compound	symmetry	system	theory	remark	result	experiment
γ-CuTi	-	under biaxial strain of +1.5% in the (110) plane	DFT-LDA	-	density of states within about 0.2 eV of the Fermi level 0.629 states/eV per atom; mean Fermi velocity 3.815 10⁵ m/s	-
La2OS2	Ibam, #72	-	DFT (PBEsol)	-	formation energy -2.7 eV/atom	-
Mg5Sn3Se8	R-3m	-	PET-OMat-S (machine-learned potential)	-	elastic constant C44 34.72 GPa; Poisson's ratio (Hill average) 0.266; longitudinal speed of sound in a polycrystal 4.359 km/s; transverse speed of sound in a polycrystal 2.463 km/s; elastic Debye temperature 283.7 K	-
Ni2ZrSi2	I4/mmm, #139	under biaxial strain of -2.25% in the (110) plane	r²SCAN+rVV10	-	density of states within about 0.2 eV of the Fermi level 0.531 states/eV per atom; energy relative to the unstrained cell 14.84 meV/atom; mean in-plane stress, positive in tension -7.890 GPa	-
Zn3Ca2S4Se	I-4m2, #119	-	DFT (PBEsol)	-	volume 24 Å³/atom	-
ZnGa2SiN4	I-42m	-	PET-MAD-S 1.6+D3(BJ) (machine-learned potential)	-	volume 11 Å³/atom	-
InCu4Ca	F-43m, #216	-	r2SCAN meta-GGA	-	Poisson's ratio (Hill average) 0.312; longitudinal speed of sound in a polycrystal 4.558 km/s; transverse speed of sound in a polycrystal 2.381 km/s; elastic Debye temperature 317.8 K	-
In2Rh4NbTa3	Amm2, #38	under biaxial strain of +1.6% in the (010) plane	OFR2	-	calculated band gap 0.0 eV	-
ZrTi2Ru	P4mm	-	DFT (PBEsol)	-	lowest optical phonon at the zone centre (negative if imaginary) 132.4 cm⁻¹; resistivity from phonons at 300 K (in the basal plane) 49.39 μΩ cm; resistivity from phonons at 300 K (along c) 85.25 μΩ cm; electron-phonon coupling constant λ 1.101; electrons' mean free path at 300 K 1.793 nm	-
Zn2Ag2TeO6	C2/m, #12	at a pressure of 8 GPa	DFT (PBEsol)	without LO-TO splitting	highest zone-center phonon frequency 624 cm-1	-
SnS2	R-3m, #166	under biaxial strain of +1.6% in the (0001) plane	rVV10	-	volume 24 Å³/atom	-
Sn3PbS4	Cmmm, #65	-	revPBE0	-	calculated band gap 0.4 eV	-
ZrS3	P21/m, #11	uniaxially strained by +2.25% along [100]	r²SCAN+D3(BJ)	without LO-TO splitting	highest zone-center phonon frequency 544 cm-1	unstrained ZrS3 (P21/m): highest zone-centre phonon = 527 cm⁻¹ (298 K, Ag mode, Raman)
MnPd2Pb	Fm-3m	-	DFT (PBEsol)	without LO-TO splitting	highest zone-center phonon frequency 162 cm-1	-
InSc2N3	Immm, #71	-	PET-OMAD-S (machine-learned potential)	-	formation energy -1.3 eV/atom	-
YInO2	R-3m, #166	-	DFT-LDA	without LO-TO splitting	highest zone-center phonon frequency 583 cm-1	-